Simulation summary

- O(2×2)/Ru(0001) surface with hcp-site O at 1/4 ML coverage, Si atom (in Cl3Si; bonded to 3 Cl, and to O of the surface) of the adsorbed product of the step Si2Cl6 → SiCl3* + SiCl3* (SiCl3 = trichlorosilyl), surface coverage 0.99 nm⁻²: r²SCAN ΔSCF on r²SCAN+rVV10 geometries (remark: not checked against measurements; the product may have lower forms) vacuum-referenced Si 2p3/2 binding-energy shift (work function of the adsorbate-free surface added) vs. gas-phase Si2Cl6 (Si bonded to 3 Cl and Si) -1.53 eV, initial-state part of the Si 2p3/2 XPS chemical shift relative to silicon with 3 Cl and one Si as bonded neighbors in Si2Cl6 vapor (work function of the surface before adsorption added) 0.33 eV, final-state term of the Si 2p3/2 CLS (ref. Si bound to 3 Cl and Si in Si2Cl6 gas, adsorbate-free surface WF added) -1.86 eV
- bare Si0.5Ge0.5(100) slab with surface dimers buckled in a p(2 × 2) pattern, Si atom (bonded to 3 H and N; one of 3 alike) of intact adsorbed trisilylamine, surface coverage 0.82 nm⁻²: HSE06 ΔSCF on r²SCAN+rVV10 geometries (remark: not checked against measurements; one random arrangement of the alloy; at best metastable, as a reacted form is lower) Si 2p3/2 binding energy shift relative to Si bonded to 3 H and N in gas-phase SiH3(NSi2H6) -0.51 eV
- bare, unpassivated (0001) surface of the α polymorph of Al2O3, Si atom (bonded to 2 H, and to O and Al of the surface) of intact adsorbed SiH2, surface coverage 0.73 nm⁻²: HSE06 ΔSCF on r²SCAN+rVV10 geometries (remark: not checked against measurements; at best metastable, as a reacted form is lower) shift in Si 2p3/2 core ionisation energy relative to silicon attached to 2 H in SiH2 gas -2.90 eV
- bare (10-10) β-Si3N4, Si atom (bonded to 3 C and N) of intact adsorbed SiMe3(NMe2), surface coverage 0.76 nm⁻²: PBEsol ΔSCF on r²SCAN+rVV10 geometries (remark: not checked against measurements; a bond of the surface opens) Si 2p3/2 core-level shift (CLS) referenced to Si with one N and 3 C neighbors in the free SiMe3(NMe2) molecule 1.29 eV
- pristine (101) facet of anatase TiO2, Si atom (in Cl2HSi; bonded to H and 2 Cl, and to O of the surface) of reacted SiHCl3 (split into Cl2HSi (on O and Ti) and Cl (on Ti)), surface coverage 0.86 nm⁻²: r²SCAN ΔSCF on r²SCAN+rVV10 geometries (remark: not checked against measurements; other products may be lower) Si 2p3/2 XPS chemical shift with respect to Si bound to H and 3 Cl in gas-phase SiHCl3 -1.35 eV, initial-state Si 2p3/2 core-level shift vs. Si bonded to H and 3 Cl in gas-phase SiHCl3 -0.08 eV, silicon 2p3/2 shift, final-state (screening) part, relative to Si bonded to H and 3 Cl in gaseous SiHCl3 -1.27 eV
- bare Ti(0001), Si atom (in SiH3; bonded to 3 H, and to 3 Ti of the surface) of the adsorbed product of the step SiH4 → SiH3* + H*, coverage 0.84 per nm²: r²SCAN ΔSCF on r²SCAN+rVV10 geometries (remark: not checked against measurements; the product may have lower forms) XPS chemical shift of Si 2p3/2 vs. Si bonded to 4 H in SiH4(g) (adsorbate-free surface work function added) -3.17 eV, initial-state Si 2p3/2 binding energy shift (vs. Si bound to 4 H in gaseous SiH4, work function of the adsorbate-free surface added) 0.55 eV, final-state (FS) term of the Si 2p3/2 CLS (ref. Si bound to 4 H in SiH4 gas, adsorbate-free surface WF added) -3.72 eV
- bare monoclinic ZrO2(-111), Si atom (in SiH3; bonded to 3 H, and to O of the surface) of reacted SiH3Cl (split into SiH3 (on O) and Cl (on Zr)), coverage 0.75 per nm²: HSE06 ΔSCF on r²SCAN+rVV10 geometries (remark: not checked against measurements; other products may be lower) Si 2p3/2 binding energy shift relative to Si bonded to 3 H and Cl in gas-phase SiH3Cl -1.63 eV
- GaN(10-10) (clean surface), Si atom (in C2H7Si; bonded to H and 2 C, and to N of the surface) of reacted SiHMe3 (split into C2H7Si (on N) and CH3 (on Ga)), surface coverage 1.01 nm⁻²: r²SCAN ΔSCF on r²SCAN+rVV10 geometries (remark: not checked against measurements; other products may be lower) core-level Si 2p3/2 binding-energy shift (relative to Si bonded to H and 3 C in gaseous SiHMe3) 0.09 eV, initial-state part of the Si 2p3/2 shift (relative to Si bonded to H and 3 C in gaseous SiHMe3) 1.84 eV, final-state (screening) part of the Si 2p3/2 shift (relative to Si bonded to H and 3 C in gaseous SiHMe3) -1.75 eV
- adsorbate-free Mo(110), Si atom (in C2H6FSi; bonded to F and 2 C, and to 2 Mo of the surface) of reacted SiMe3F (split into C2H6FSi (on Mo) and CH3 (on Mo)), surface coverage 0.89 nm⁻²: r²SCAN ΔSCF on r²SCAN+rVV10 geometries (remark: not checked against measurements; other products may be lower) core-level Si 2p3/2 binding-energy shift (relative to Si bonded to F and 3 C in gaseous SiMe3F, after adding the adsorbate-free surface's work function) -1.84 eV, initial-state part of the Si 2p3/2 shift (relative to Si bonded to F and 3 C in gaseous SiMe3F, after adding the adsorbate-free surface's work function) 1.25 eV, final-state (screening) part of the Si 2p3/2 shift (relative to Si bonded to F and 3 C in gaseous SiMe3F, after adding the adsorbate-free surface's work function) -3.09 eV
- (2×1)-reconstructed Ge(100) surface with one Ge–OH and one Ge–H per dimer, all Ge–OH on the same side of the row, Si atom (in Cl5Si2; bonded to 2 Cl and Si, and to O of the surface) of the adsorbed product of the step O-H* + Si2Cl6 → O-Si(SiCl3)Cl2* + HCl (SiCl3 = trichlorosilyl), surface coverage 0.78 nm⁻²: PBEsol ΔSCF on r²SCAN+rVV10 geometries (remark: not checked against measurements; the product may have lower forms) Si 2p3/2 core-electron binding energy shift (ΔCEBE) relative to Si bound to 3 Cl and Si in an isolated Si2Cl6 molecule -1.96 eV
- (2×1)-reconstructed Si(100) surface with one Si–OH and one Si–H per dimer, all Si–OH on the same side of the row, Si atom (in Cl4Si2; bonded to 3 Cl and Si) of the adsorbed product of the step O-H* + O-Si(SiCl3)Cl2* → (O)2Si(SiCl3)Cl* + HCl (earlier: Si2Cl6 binds at O-H and loses Cl as HCl; SiCl3 = trichlorosilyl), surface coverage 0.85 nm⁻²: PBEsol ΔSCF on r²SCAN+rVV10 geometries (remark: not checked against measurements; the surface is metastable, as it has a lower form; the product may have lower forms) Si 2p3/2 core-electron binding energy shift (ΔCEBE) relative to Si bound to 3 Cl and Si in an isolated Si2Cl6 molecule -1.79 eV
- am-SiO2 with a surface OH concentration of 4.1 per nm², Si atom (in a molecule with no bond to the surface; bonded to O and 3 C) of intact adsorbed SiMe3(OH), surface coverage 0.69 nm⁻²: PBEsol ΔSCF on r²SCAN+rVV10 geometries (remark: not checked against measurements; one small patch, and a learned potential made the glass; the surface is metastable, as it has a lower form) core-level Si 2p3/2 binding-energy shift (relative to Si bonded to O and 3 C in gaseous SiMe3(OH)) -0.34 eV
- adsorbate-free Pt(111), Si atom (in SiH; bonded to H, and to 3 Pt of the surface) of reacted SiH2I2 (split into SiH (on Pt), H (on Pt) and 2 × I (on Pt)), surface coverage 0.94 nm⁻²: PBEsol ΔSCF on r²SCAN+rVV10 geometries (remark: not checked against measurements; other products may be lower) Si 2p3/2 CLS (reference: Si bonded to 2 H and 2 I in SiH2I2 gas, adsorbate-free surface WF added) -2.40 eV
- bare (010) β-Ga2O3, Si atom (in C4H12NSi; bonded to N and 2 C, and to O of the surface) of reacted SiMe2(NMe2)2 (split into C4H12NSi (on Ga and O) and C2H6N (on Ga)), surface coverage 0.73 nm⁻²: PBEsol ΔSCF on r²SCAN+rVV10 geometries (remark: not checked against measurements; the surface is metastable, as it has a lower form; other products may be lower) change in Si 2p3/2 binding energy from that of Si bonded to 2 N and 2 C in bis(dimethylamino)dimethylsilane (BDMADMS) vapour 1.65 eV
- bare θ-TaN(0001), ending in Ta, Si atom (in C4H12NSi; bonded to N and 2 C, and to 2 Ta of the surface) of reacted SiMe2(NMe2)2 (split into C4H12NSi (on Ta) and C2H6N (on Ta)), surface coverage 1.12 nm⁻²: RPBE ΔSCF on r²SCAN+rVV10 geometries (remark: not checked against measurements; the surface is metastable, as it has a lower form; other products may be lower) core-level Si 2p3/2 binding-energy shift (relative to Si bonded to 2 N and 2 C in gaseous SiMe2(NMe2)2, after adding the adsorbate-free surface's work function) -0.68 eV
- La2O3(0001) (hexagonal, hydroxylated, 10.0 OH/nm²), Si atom (in C3H9Si; bonded to 3 C, and to O of the surface) of reacted SiMe3Cl (split into C3H9Si (on O) and Cl (on La)), surface coverage 0.83 nm⁻²: HSE06 ΔSCF on r²SCAN+rVV10 geometries (remark: not checked against measurements; one of several forms of this termination; the surface is metastable, as it has a lower form; other products may be lower; a little less sure, as it converged slowly) ΔE_B(Si 2p3/2) relative to Si bound to one Cl and 3 C in gaseous (CH3)3SiCl -2.65 eV
- Ir(111), with a quarter layer of O in fcc hollows (2×2), Si atom (bonded to 3 H, and to Ir of the surface) of intact adsorbed SiH3, coverage 0.98 per nm²: PBEsol ΔSCF on r²SCAN+rVV10 geometries (remark: not checked against measurements; at best metastable, as a reacted form is lower) XPS chemical shift of Si 2p3/2 vs. Si bonded to 4 H in SiH4(g) (adsorbate-free surface work function added) -2.62 eV